Calculated properties

formula & space group & system & method & remark & density of states within about 0.4 eV of the Fermi level [states/eV per atom] \\
\hline
TaWNb₂O₈ & Pmmm & - & LDA (VWN) & - & 0.448 \\
Ge₄S₅Te₃ & Cm & - & PBEsol & - & 0.380 \\
Nb3CN2 & Pmmn & -3% biaxial strain in the (001) plane & WC & - & 0.443 \\
Au2Ag7Sn3 & Amm2 & +3.6% shear strain between [010] and [100] & PBEsol & doubtful & 0.282 \\